## Al5N4 (P3m1)
r²SCAN results
density: 3.14 g/cm³
signed distance to the hull of all other phases (positive above): 28 meV atom⁻¹
cohesive energy E<sub>c</sub>: 5.55 eV/atom
total DOS at the Fermi energy: 0.05 per eV per atom

## trigonal Si<sub>2</sub>O<sub>3</sub>F<sub>2</sub> (#150)
HSE results
calculated direct band gap: 8.48 eV

## rhombohedral CrSn (#146)
r²SCAN results
maximum magnetic moment on an individual atom: 3.65 μ_B
magnetisation μ<sub>0M</sub>: 0.00 T
Fermi-level spin polarization magnitude: 0.00 %
ferromagnetic stabilization energy relative to the lowest competing magnetic order: -155 meV per magnetic atom

## hexagonal Mn<sub>2</sub>SnGe (#191)
r²SCAN results
net magnetic moment μ: 1.22 μB/atom

## cubic AuAl (#198)
r²SCAN results
net magnetic moment μ: 0.00 μB/atom

## orthorhombic IrSb<sub>2</sub>O<sub>5</sub> (#59)
r²SCAN+rVV10 results
net magnetic moment μ: 0.00 μB/atom

## HoOBr (P4/nmm)
r²SCAN+rVV10 results
density: 7.31 g/cm³
signed distance to the hull of all other phases (positive above): -113 meV atom⁻¹

## hexagonal Sc<sub>2</sub>Ni<sub>3</sub>Si (#194), (10-12) surface plane, NSP calculation
r²SCAN results
work function: 3.15 eV

## monoclinic VNi<sub>3</sub>P<sub>3</sub> (#15)
r²SCAN+rVV10 results
average volume per atom: 12.0 Å3/atom

## Sn(PO4)Cl (C2/c)
r²SCAN results
bulk modulus B<sub>0</sub>: 79 GPa

## monoclinic EuPtTiTe<sub>5</sub> (#11)
r²SCAN results
average volume per atom: 29.3 Å3/atom

## orthorhombic CaMgRh<sub>2</sub>O<sub>5</sub> (#26)
r²SCAN results
density: 6.04 g/cm³
signed distance to the hull of all other phases (positive above): 40 meV atom⁻¹
cohesive energy E<sub>c</sub>: 5.12 eV/atom